DFT results

compound; case; theory; remark; result
Si-Si bond scission (Si cluster model: Si(SiH₃)F₂-SiH₃, etchant: aqueous HO₂⁻, O-O bond unbroken); microsolvated by 3 extra waters, 1 mol/L etchant, associative route; ωB97M-V/SMD//B3LYP-D4; "this method missed its lab check; the change with temperature is unreliable; another of the molecules may react from a side branch more easily"; "Gibbs energy barrier at 80 °C (largest rise from the reactants or any minimum reached first) 61.0 kJ/mol; log10 of the Eyring rate per bond in s⁻¹ (80 °C, 1 mol/L of etchant) 3.8"
NH₃-promoted Si–N hydrolysis of the silicon nitride model cluster Si(NHSiH₃)F₂-NHSiH₃ in water; microsolvated by 3 extra waters, 1 mol/L etchant, associative route; ωB97M-V/SMD//B3LYP-D4; "this method missed its lab check; the change with temperature is unreliable; ωB97M-V's Si-N barriers are far below those from measured etch rates"; "Gibbs energy barrier at 80 °C (largest rise from the reactants or any minimum reached first) 47.8 kJ/mol; log10 of the Eyring rate per bond in s⁻¹ (80 °C, 1 mol/L of etchant) 5.8"
Si–Ge bond oxidation reaction between Si(GeH₃)₃-GeH₃ (cluster representation of SiGe) and the aqueous H₂O₂/HCl system; one-step oxidation mechanism, with 3 additional explicit waters, etchant as a preformed complex at 1 M; ωB97M-V/SMD//B3LYP-D4; "this method missed its lab check; the change with temperature is unreliable; probably too high, as this functional overestimates saddles with a long O-O bond; ωB97M-V's barriers for Ge and SiGe are far above those from measured etch rates"; "Gibbs energy barrier at 80 °C (largest rise from the reactants or any minimum reached first) 161.3 kJ/mol; log10 of the Eyring rate per bond in s⁻¹ (80 °C, 1 mol/L of preassociated etchant) -11.0"
the aqueous cleavage of the Zn-O bond of Zn(OH)(H2O)2-OGa(OH)2(H2O) (a cluster model of an oxide of In, Ga, Zn or Sn, such as IGZO or ITO) by HCl; 3 further explicit waters, etchant at 1 mol/L, its parts already together, a path on which the metal first binds the new group; ωB97M-V/SMD//B3LYP-D4; "this method missed its lab check; the change with temperature is unreliable; the metal has fewer neighbors than in many solids, so may react far more easily than its film; the metal may hold too few waters; ωB97M-V's barriers on metals are below measured ones; forms with a further bridge, which can be much lower, were left out"; Gibbs energy barrier at 80 °C (largest rise from the reactants or any minimum reached first) 21.6 kJ/mol
neutral aqueous hydrolysis of SiF₃–NHBH₂ (a cluster mimicking SiBN) at the Si–N bond; extra explicit H2O: 3, medium: pure water, mechanism: associative; ωB97M-V/SMD//B3LYP-D4; "this method missed its lab check; the change with temperature is unreliable; ωB97M-V's Si-N barriers are far below those from measured etch rates"; "Gibbs energy barrier at 80 °C (largest rise from the reactants or any minimum reached first) 60.9 kJ/mol; log10 of the Eyring rate per bond in s⁻¹ (80 °C, in pure water) 3.9; Gibbs energy barrier at 160 °C (largest rise from the reactants or any minimum reached first) 74.0 kJ/mol; log10 of the Eyring rate per bond in s⁻¹ (160 °C, in pure water) 4.0"
Mo-O bond breaking by OH⁻(aq) in MoO₃ modeled as a MoO₂(OH)-OMoO₂OH cluster; 4 additional explicit water molecules, 1 M etchant, hydrolysis; ωB97M-V/SMD//B3LYP-D4; "this method missed its lab check; the change with temperature is unreliable; the metal has fewer neighbors than in many solids, so may react far more easily than its film; the metal may hold too few waters; ωB97M-V's barriers on metals are below measured ones; forms with a further bridge, which can be much lower, were left out"; "Gibbs energy barrier at 80 °C (largest rise from the reactants or any minimum reached first) 37.8 kJ/mol; log10 of the Eyring rate per bond in s⁻¹ (80 °C, 1 mol/L of etchant) 7.3"
attack of water on silicon (modeled by the Si(SiH₃)F₂-H cluster), aided by NH₃(aq), with rupture of the Si–H bond; microsolvated by 3 extra waters, 1 mol/L etchant, associative route; ωB97M-V/SMD//B3LYP-D4; "this method missed its lab check; the change with temperature is unreliable"; "Gibbs energy barrier at 80 °C (largest rise from the reactants or any minimum reached first) 62.3 kJ/mol; log10 of the Eyring rate per bond in s⁻¹ (80 °C, 1 mol/L of etchant) 3.6"
attack of the HO₂⁻ anion on the Si-N bond of the silicon nitride model cluster Si(NHSiH₃)₃-NH₂ in aqueous solution, cleaving it with the O-O bond of the anion preserved; microsolvated by 3 extra waters, 1 mol/L etchant, associative route; ωB97M-V/SMD//B3LYP-D4; "this method missed its lab check; the change with temperature is unreliable; ωB97M-V's Si-N barriers are far below those from measured etch rates"; "Gibbs energy barrier at 80 °C (largest rise from the reactants or any minimum reached first) 57.0 kJ/mol; log10 of the Eyring rate per bond in s⁻¹ (80 °C, 1 mol/L of etchant) 4.4"